According to r2SCAN, the orthorhombic Sc<sub>4</sub>C<sub>2</sub>As(001) surface (space group Cmcm, No. 63) (outermost layer a half-occupied layer of ScAs, subsurface Sc) has a work function Φ of 3.65 eV.

At the r2SCAN level, the (011) surface of ScHf2NiIr2Al3 (space group Amm2) (ending in Al over HfNiAl, Al and Ir) shows a work function Φ of 4.13 eV.

At the r2SCAN level, the tetragonal BaIrZnGa<sub>2</sub>(100) surface (space group P4/mmm, No. 123) (outermost layer IrZnGa, subsurface BaGa) shows a work function Φ of 4.57 eV.

At the r2SCAN level, the cubic Ti<sub>4</sub>O<sub>3</sub>N(210) surface (space group Pm-3m, No. 221) (outermost layer a half-occupied layer of Ti<sub>2</sub>O<sub>2</sub>, subsurface Ti<sub>2</sub>ON) shows a work function Φ of 3.12 eV.

According to r2SCAN, the tetragonal CaLaMg(101) surface (space group P4/nmm, No. 129) (outermost layer a half-occupied layer of Mg, subsurface CaLa) has a work function Φ of 3.05 eV.

According to r2SCAN, the orthorhombic Pt<sub>2</sub>Ge<sub>3</sub>(100) surface (space group Pnma, No. 62) (outermost layer Ge, subsurface Ge and Pt) has a work function Φ of 4.76 eV.

According to r2SCAN, the cubic TaFeCoGa(111) surface (space group F-43m, No. 216) (outermost layer 0.75 Co (out of Co), subsurface Ga) has a work function Φ of 4.00 eV.

According to r2SCAN, the monoclinic LiEu<sub>2</sub>IrO<sub>6</sub>(011) surface (space group P2<sub>1</sub>/c, No. 14) (outermost layer 2 Li, subsurface O) has a work function Φ of 3.27 eV.